compound; system; functional; result
second intermediate in the aqueous cleavage of the Si-N bond of SiH(NH2)2-NHSiH3 (a cluster model of hydrogen-rich nitride or polysilazane) by HF; "3 further explicit waters, etchant at 1 mol/L, associative path; at this point: adduct"; ωB97M-V/SMD//B3LYP-D4; "Si-N Wiberg bond order (bond to the leaving group) 0.82; net atomic charge of the silicon centre from intrinsic atomic orbitals 1.57 e; leaving N atom charge (IAO) -1.17 e; Wiberg bond order of the new Si–F bond 0.48"
the first transition state in the aqueous cleavage of the Si-N bond of Si(NH2)2(OH)-NHSiH3 (a cluster model of silicon nitride) by H3PO4 with H3O⁺; "3 further explicit waters, etchant at 1 mol/L, its parts already together, associative path; at this point: Si-O forms"; ωB97M-V/SMD//B3LYP-D4; "Si-N Wiberg bond order (bond to the leaving group) 0.87; net atomic charge of the silicon centre from intrinsic atomic orbitals 1.85 e; leaving N atom charge (IAO) -1.19 e; Wiberg bond index of the forming Si–O bond 0.06"
third transition state in the aqueous cleavage of the Si-N bond of Si(NH2)3-NHSiH3 (a cluster model of silicon nitride) by acetic acid; "3 further explicit waters, etchant at 1 mol/L, associative path; at this point: Si-O forms"; ωB97M-V/SMD//B3LYP-D4; "Si-N Wiberg bond order (bond to the leaving group) 0.71; net atomic charge of the silicon centre from intrinsic atomic orbitals 1.73 e; leaving N atom charge (IAO) -1.18 e; Wiberg bond index of the forming Si–O bond 0.13"
second intermediate in the aqueous cleavage of the Si-N bond of Si(SiH3)(NH2)2-NHSiH3 (a cluster model of silicon-rich nitride) by HF with H3O⁺; "3 further explicit waters, etchant at 1 mol/L, its parts already together, associative path; at this point: adduct"; ωB97M-V/SMD//B3LYP-D4; "Si-N Wiberg bond order (bond to the leaving group) 0.64; net atomic charge of the silicon centre from intrinsic atomic orbitals 1.45 e; leaving N atom charge (IAO) -1.16 e"
first transition state in the aqueous cleavage of the Si-N bond of SiF-NH at a corner of the cage Si4(NH)6, whose other corners bear H (a cluster model of silicon nitride) by water; "3 further explicit waters, in pure water, associative path; at this point: Si-O forms and 3 H transfers"; ωB97M-V/SMD//B3LYP-D4; "Si-N Wiberg bond order (bond to the leaving group) 0.65; net atomic charge of the silicon centre from intrinsic atomic orbitals 1.77 e; leaving N atom charge (IAO) -1.21 e; Wiberg bond index of the forming Si–O bond 0.56"
sixth intermediate in the aqueous cleavage of the Si-N bond of SiH(NH2)2-NHSiH3 (a cluster model of hydrogen-rich nitride or polysilazane) by water (helped by H3PO4); "3 further explicit waters, etchant at 1 mol/L, associative path; at this point: adduct"; ωB97M-V/SMD//B3LYP-D4; "Si-N Wiberg bond order (bond to the leaving group) 0.46; net atomic charge of the silicon centre from intrinsic atomic orbitals 1.53 e; leaving N atom charge (IAO) -0.94 e; Wiberg bond order of the new Si–O bond 0.80"
the second transition state in the aqueous cleavage of the Si-N bond of Si(NH2)2F-NHSiH3 (a cluster model of silicon nitride) by water (helped by NH3); "3 further explicit waters, etchant at 1 mol/L, associative path; at this point: H transfer"; ωB97M-V/SMD//B3LYP-D4; "Si-N Wiberg bond order (bond to the leaving group) 0.74; net atomic charge of the silicon centre from intrinsic atomic orbitals 1.79 e; leaving N atom charge (IAO) -1.18 e"
first transition state in the aqueous cleavage of the Si-N bond of Si(OH)3-NHSiH3 (a cluster model of silicon nitride) by water (helped by ethylenediamine); "3 further explicit waters, etchant at 1 mol/L, associative path; at this point: Si-O forms and H transfer"; ωB97M-V/SMD//B3LYP-D4; "Si-N Wiberg bond order (bond to the leaving group) 0.74; net atomic charge of the silicon centre from intrinsic atomic orbitals 1.81 e; leaving N atom charge (IAO) -1.19 e; Wiberg bond index of the forming Si–O bond 0.38"
the first intermediate in the aqueous cleavage of the Si-N bond of Si(NH2)2(OH)-NHSiH3 (a cluster model of silicon nitride) by H2PO4⁻; "3 further explicit waters, etchant at 1 mol/L, associative path; at this point: adduct"; ωB97M-V/SMD//B3LYP-D4; "Si-N Wiberg bond order (bond to the leaving group) 0.75; net atomic charge of the silicon centre from intrinsic atomic orbitals 1.76 e; leaving N atom charge (IAO) -1.18 e"
aqueous Si(OH)3-NHSiF3; before any attack on the bond shown by the dash; ωB97M-V/SMD//B3LYP-D4; "Si-N Wiberg bond order (bond to the leaving group) 0.71; net atomic charge of the silicon centre from intrinsic atomic orbitals 1.94 e; leaving N atom charge (IAO) -1.24 e; E_HOMO -10.990 eV; ε_LUMO (orbital may be diffuse) 0.519 eV"
TS1 of aqueous Si-N scission by HF2⁻ (silicon nitride modeled as the cluster Si(NHSiH3)(NH2)2-NHSiH3); "3 further explicit waters, etchant at 1 mol/L, associative path; at this point: Si-F forms"; ωB97M-V/SMD//B3LYP-D4; "Si-N Wiberg bond order (bond to the leaving group) 0.80; net atomic charge of the silicon centre from intrinsic atomic orbitals 1.75 e; leaving N atom charge (IAO) -1.18 e; Wiberg bond index of the forming Si–F bond 0.13"
third transition state in the aqueous cleavage of the Si-N bond of Si(OH)3-NHCH3 (a cluster model of SiCN) by F⁻; "3 further explicit waters, etchant at 1 mol/L, associative path; at this point: H transfer"; ωB97M-V/SMD//B3LYP-D4; "Si-N Wiberg bond order (bond to the leaving group) 0.38; net atomic charge of the silicon centre from intrinsic atomic orbitals 1.87 e; leaving N atom charge (IAO) -0.61 e"